tetragonal NiIrSbO₆(1 0 0) surface (P4₂nm) by r2SCAN+U -> γ_surf 1.6 J/m2
tetragonal LaFeSiH (P4/mmm) by DFT-r2SCAN -> heat of formation -0.6 eV atom⁻¹